Within r2SCAN+U, MgNiAs2O7 in P21/c is found to have a modulus of the nickel nuclear quadrupole coupling e²Qq/h of 26.9 MHz and a frequency of the uppermost Ni NQR line of 13.7 MHz.

Within DFT (r2SCAN), tetragonal TiCuAg in P4/nmm is found to have a modulus of the copper nuclear quadrupole coupling e²Qq/h of 15.5 MHz, a frequency of the uppermost Cu NQR line of 7.75 MHz, an Ag-site V_zz of -1.32 ×10²¹ V/m² and a quadrupole asymmetry parameter for silver of 0.00.

Within r2SCAN+U+rVV10, monoclinic InCrF3 in C2/m is found to have a modulus of the chromium nuclear quadrupole coupling e²Qq/h of 25.2 MHz and a frequency of the uppermost Cr NQR line of 13.4 MHz.

Within r2SCAN+U+rVV10, orthorhombic Na2MnI2Br2 in Cmmm is found to have a modulus of the manganese nuclear quadrupole coupling e²Qq/h of 2.92 MHz, a frequency of the uppermost Mn NQR line of 0.862 MHz, an I-site V_zz of -10.0 ×10²¹ V/m², a quadrupole asymmetry parameter for iodine of 0.34, a modulus of the iodine nuclear quadrupole coupling e²Qq/h of 167 MHz and a frequency of the uppermost I NQR line of 48.9 MHz.

Within DFT (r2SCAN), triclinic Li2LaAlH8 in P-1 is found to have a modulus of the lanthanum nuclear quadrupole coupling e²Qq/h of 44.3 MHz, a frequency of the uppermost La NQR line of 8.56 MHz, an Al-site V_zz of 3.03 ×10²¹ V/m², a quadrupole asymmetry parameter for aluminum of 0.48, a modulus of the aluminum nuclear quadrupole coupling e²Qq/h of 10.8 MHz and a frequency of the uppermost Al NQR line of 3.10 MHz.

Within r2SCAN+U, trigonal BaCoV2O8 in P-3 is found to have a modulus of the cobalt nuclear quadrupole coupling e²Qq/h of 144 MHz, a frequency of the uppermost Co NQR line of 30.9 MHz, a V-site V_zz of 2.08 ×10²¹ V/m², a quadrupole asymmetry parameter for vanadium of 0.00, a modulus of the vanadium nuclear quadrupole coupling e²Qq/h of 2.62 MHz and a frequency of the uppermost V NQR line of 0.562 MHz.

Within DFT (r2SCAN), orthorhombic TiCrGe in Pnma is found to have a modulus of the chromium nuclear quadrupole coupling e²Qq/h of 4.47 MHz, a frequency of the uppermost Cr NQR line of 2.23 MHz, a Ge-site V_zz of 1.29 ×10²¹ V/m², a quadrupole asymmetry parameter for germanium of 0.79, a modulus of the germanium nuclear quadrupole coupling e²Qq/h of 6.13 MHz and a frequency of the uppermost Ge NQR line of 0.968 MHz.

Within r2SCAN+rVV10, Sr6Sb2AsP in P21/c is found to have a modulus of the arsenic nuclear quadrupole coupling e²Qq/h of 34.8 MHz, a frequency of the uppermost As NQR line of 19.2 MHz, a P-site V_zz of 1.79 ×10²¹ V/m² and a quadrupole asymmetry parameter for phosphorus of 0.85.

Within r2SCAN+U, trigonal Cu2MnSbO4 in P-3m1 is found to have a modulus of the manganese nuclear quadrupole coupling e²Qq/h of 33.4 MHz, a frequency of the uppermost Mn NQR line of 10.0 MHz, a Sb-site V_zz of 4.86 ×10²¹ V/m², a quadrupole asymmetry parameter for antimony of 0.00, a modulus of the antimony nuclear quadrupole coupling e²Qq/h of 63.8 MHz and a frequency of the uppermost Sb NQR line of 19.1 MHz.

Within DFT (r2SCAN), tetragonal InRuSbO6 in P42nm is found to have a modulus of the ruthenium nuclear quadrupole coupling e²Qq/h of 200 MHz, a frequency of the uppermost Ru NQR line of 59.7 MHz, a Sb-site V_zz of 6.73 ×10²¹ V/m², a quadrupole asymmetry parameter for antimony of 0.22, a modulus of the antimony nuclear quadrupole coupling e²Qq/h of 88.4 MHz and a frequency of the uppermost Sb NQR line of 26.3 MHz.

monoclinic LiAg3Mn2O6 in C2/m was studied in r2SCAN+U, where its modulus of the manganese nuclear quadrupole coupling e²Qq/h equals 15.3 MHz and its frequency of the uppermost Mn NQR line equals 4.58 MHz.

Within r2SCAN+rVV10, trigonal BaSr2Sb2 in P-3m1 is found to have a modulus of the strontium nuclear quadrupole coupling e²Qq/h of 17.3 MHz, a frequency of the uppermost Sr NQR line of 2.89 MHz, a Sb-site V_zz of 1.95 ×10²¹ V/m², a quadrupole asymmetry parameter for antimony of 0.00, a modulus of the antimony nuclear quadrupole coupling e²Qq/h of 25.7 MHz and a frequency of the uppermost Sb NQR line of 7.70 MHz.

tetragonal MgNbRu2 in P4/mmm was studied in DFT (r2SCAN), where its modulus of the niobium nuclear quadrupole coupling e²Qq/h equals 18.7 MHz, its frequency of the uppermost Nb NQR line equals 3.12 MHz, its Ru-site V_zz equals -3.90 ×10²¹ V/m², its quadrupole asymmetry parameter for ruthenium equals 0.00, its modulus of the ruthenium nuclear quadrupole coupling e²Qq/h equals 43.4 MHz and its frequency of the uppermost Ru NQR line equals 13.0 MHz.

C40H24N2Ni2O10 in P-1 was studied in r2SCAN+rVV10, where its modulus of the nickel nuclear quadrupole coupling e²Qq/h equals 27.8 MHz and its frequency of the uppermost Ni NQR line equals 13.9 MHz.

tetragonal CaCoRuC2 in I-4m2 was studied in DFT (r2SCAN), where its modulus of the cobalt nuclear quadrupole coupling e²Qq/h equals 9.29 MHz, its frequency of the uppermost Co NQR line equals 1.99 MHz, its Ru-site V_zz equals 10.4 ×10²¹ V/m², its quadrupole asymmetry parameter for ruthenium equals 0.00, its modulus of the ruthenium nuclear quadrupole coupling e²Qq/h equals 115 MHz and its frequency of the uppermost Ru NQR line equals 34.6 MHz.

tetragonal MgZnSnSe4 in I-4 was studied in r2SCAN+rVV10, where its modulus of the zinc nuclear quadrupole coupling e²Qq/h equals 1.88 MHz, its frequency of the uppermost Zn NQR line equals 0.563 MHz, its Sn-site V_zz equals -0.59 ×10²¹ V/m², its quadrupole asymmetry parameter for tin equals 0.00, its Se-site V_zz equals 28.2 ×10²¹ V/m² and its quadrupole asymmetry parameter for selenium equals 0.51.

Within r2SCAN+rVV10, hexagonal TaMoSe2S2 in P-6m2 is found to have a modulus of the molybdenum nuclear quadrupole coupling e²Qq/h of 3.76 MHz, a frequency of the uppermost Mo NQR line of 1.13 MHz, a Se-site V_zz of -10.3 ×10²¹ V/m², a quadrupole asymmetry parameter for selenium of 0.00, a S-site V_zz of -3.18 ×10²¹ V/m² and a quadrupole asymmetry parameter for sulfur of 0.00.

Within r2SCAN+U+rVV10, K3Na3CoBr8 in R-3m is found to have a modulus of the sodium nuclear quadrupole coupling e²Qq/h of 0.868 MHz, a frequency of the uppermost Na NQR line of 0.446 MHz, a Co-site V_zz of 7.21 ×10²¹ V/m², a quadrupole asymmetry parameter for cobalt of 0.00, a modulus of the cobalt nuclear quadrupole coupling e²Qq/h of 73.2 MHz and a frequency of the uppermost Co NQR line of 15.7 MHz.

Within DFT (r2SCAN), tetragonal LaRuGe3 in I4mm is found to have a modulus of the ruthenium nuclear quadrupole coupling e²Qq/h of 16.3 MHz and a frequency of the uppermost Ru NQR line of 4.88 MHz.

CoPd5Cu2 in I4/mmm was studied in DFT (r2SCAN), where its modulus of the copper nuclear quadrupole coupling e²Qq/h equals 7.82 MHz and its frequency of the uppermost Cu NQR line equals 4.05 MHz.

LaPdPtGa in P-6m2 was studied in DFT (r2SCAN), where its modulus of the gallium nuclear quadrupole coupling e²Qq/h equals 39.8 MHz and its frequency of the uppermost Ga NQR line equals 19.9 MHz.

RbAcCoO4 in P21/m was studied in r2SCAN+U, where its modulus of the cobalt nuclear quadrupole coupling e²Qq/h equals 62.6 MHz, its frequency of the uppermost Co NQR line equals 13.4 MHz, its Ac-site V_zz equals -24.2 ×10²¹ V/m² and its quadrupole asymmetry parameter for actinium equals 0.96.

BaMnF6 in R-3m was studied in r2SCAN+U, where its modulus of the manganese nuclear quadrupole coupling e²Qq/h equals 3.12 MHz, its frequency of the uppermost Mn NQR line equals 0.935 MHz, its F-site V_zz equals 13.6 ×10²¹ V/m² and its quadrupole asymmetry parameter for fluorine equals 0.26.

Within r2SCAN+rVV10, CrV2Se6 in C2/m is found to have a modulus of the vanadium nuclear quadrupole coupling e²Qq/h of 4.64 MHz and a frequency of the uppermost V NQR line of 0.944 MHz.

Ti2Co2In in Immm was studied in DFT (r2SCAN), where its modulus of the cobalt nuclear quadrupole coupling e²Qq/h equals 20.0 MHz, its frequency of the uppermost Co NQR line equals 4.13 MHz, its In-site V_zz equals 18.1 ×10²¹ V/m², its quadrupole asymmetry parameter for indium equals 0.40, its modulus of the indium nuclear quadrupole coupling e²Qq/h equals 337 MHz and its frequency of the uppermost In NQR line equals 55.5 MHz.

hexagonal NbVSe4 in P-6m2 was studied in r2SCAN+rVV10, where its modulus of the vanadium nuclear quadrupole coupling e²Qq/h equals 7.48 MHz and its frequency of the uppermost V NQR line equals 1.60 MHz.

monoclinic CsZnSnBr5 in C2/c was studied in r2SCAN+rVV10, where its modulus of the zinc nuclear quadrupole coupling e²Qq/h equals 3.99 MHz, its frequency of the uppermost Zn NQR line equals 1.20 MHz, its Sn-site V_zz equals -10.7 ×10²¹ V/m² and its quadrupole asymmetry parameter for tin equals 0.24.

Within DFT (r2SCAN), tetragonal Mg2Co5GaB2 in P4/mbm is found to have a modulus of the gallium nuclear quadrupole coupling e²Qq/h of 15.4 MHz, a frequency of the uppermost Ga NQR line of 7.70 MHz, a B-site V_zz of 0.26 ×10²¹ V/m², a quadrupole asymmetry parameter for boron of 0.08, a modulus of the boron nuclear quadrupole coupling e²Qq/h of 0.253 MHz and a frequency of the uppermost B NQR line of 0.127 MHz.

monoclinic Cs2BaSrF6 in P21/c was studied in DFT (r2SCAN), where its modulus of the barium nuclear quadrupole coupling e²Qq/h equals 12.8 MHz, its frequency of the uppermost Ba NQR line equals 6.47 MHz, its Sr-site V_zz equals 0.94 ×10²¹ V/m², its quadrupole asymmetry parameter for strontium equals 0.15, its modulus of the strontium nuclear quadrupole coupling e²Qq/h equals 6.96 MHz and its frequency of the uppermost Sr NQR line equals 1.16 MHz.

tetragonal LaScCo4B4 in P4/mmm was studied in DFT (r2SCAN), where its modulus of the scandium nuclear quadrupole coupling e²Qq/h equals 25.1 MHz, its frequency of the uppermost Sc NQR line equals 5.37 MHz, its Co-site V_zz equals 2.46 ×10²¹ V/m², its quadrupole asymmetry parameter for cobalt equals 0.56, its modulus of the cobalt nuclear quadrupole coupling e²Qq/h equals 25.0 MHz and its frequency of the uppermost Co NQR line equals 5.19 MHz.

Within DFT (r2SCAN), orthorhombic CaMnB4 in Cmmm is found to have a modulus of the manganese nuclear quadrupole coupling e²Qq/h of 32.6 MHz and a frequency of the uppermost Mn NQR line of 9.75 MHz.

SrGeBi in Cmcm was studied in r2SCAN+rVV10, where its modulus of the germanium nuclear quadrupole coupling e²Qq/h equals 52.8 MHz, its frequency of the uppermost Ge NQR line equals 8.41 MHz, its Bi-site V_zz equals -37.1 ×10²¹ V/m², its quadrupole asymmetry parameter for bismuth equals 0.36, its modulus of the bismuth nuclear quadrupole coupling e²Qq/h equals 379 MHz and its frequency of the uppermost Bi NQR line equals 62.4 MHz.